low-density amorphous InGaZnO₄ (5.53 g/cm³), O atom (bonded to 2 In and 1 Zn at 1.93 to 2.11 Å), pristine, quenched model 3 | HSE06 on r²SCAN geometries (remark: such values missed their lab check; a learned potential made the glass) | ¹⁷O NMR quadrupolar coupling parameter C_Q: 5.46 MHz